Computed values

Crystal	Symmetry	Method	ΔEf [eV/atom]
Ca3Hg2As4	C2/m	hybrid DFT (HSE06)	-0.8